compound & space group & theory & result \\
\hline
Ti$_{2}$IrPdCu$_{2}$In$_{2}$ & P$\bar{4}$m2 & r2SCAN & N(E$_{F}$) with SOC 0.56 per eV per atom \\
VCr$_{3}$Ir$_{12}$ & P4/mmm & r2SCAN & N(E$_{F}$) with SOC 0.70 per eV per atom; cohesion energy calculated with SO coupling 6.06 eV per atom \\
TlSe$_{3}$ & Aea2 & r2SCAN+rVV10 & N(E$_{F}$) with SOC 0.61 per eV per atom \\
TaV$_{2}$B$_{4}$ & Immm & r2SCAN & N(E$_{F}$) with SOC 0.37 per eV per atom; cohesion energy calculated with SO coupling 6.79 eV per atom \\